Formula	Symmetry	Theory	Remark	Result
Al₅Ir₄Mo	P4/mmm, no. 123	optB88-vdW	doubtful: it includes the strain energy of another functional's geometry	formation energy -0.77 eV atom⁻¹
Ti₂GeO	R3m, no. 160	MACE-MPA-0 (machine-learned potential)	doubtful: it relaxed to a cell whose proportions differ from the given one's by over 8%	B_0 208 GPa
VBrCl	P3m1, no. 156	DFT-LDA	not the ground state	C33 40.58 GPa; C44 13.22 GPa; Hill-averaged Poisson ratio 0.286
RhMoNb₂	Fm3̄m, no. 225	DFT (PBEsol)	-	mean atomic volume 15.9 Å³/atom